First-principles data

Ba$_8$SbAs$_3$Br$_4$ (No. 166) | r2SCAN+rVV10 | cell volume per atom: 39.0 Å³/atom
Al$_7$Ag$_2$Y$_2$Ca (No. 166) | r²SCAN | spectral width of the indefinite-permittivity range: 0.00 eV | absorptive part ε$_2$ of the interband dielectric function averaged from 800 to 2500 nm: 29
K3CrPu2Se6 (C2/m) | r2SCAN+rVV10 | shortest Cr–Se distance: 2.65 angstrom | shortest Pu–Se distance: 2.90 angstrom | shortest K–Se distance: 3.22 angstrom
ThCs$_2$O$_3$ (No. 12) | r²SCAN | mean Bader charge on cesium atoms: 0.80 e | mean Bader charge on thorium atoms: 2.65 e | mean Bader charge on oxygen atoms: -1.42 e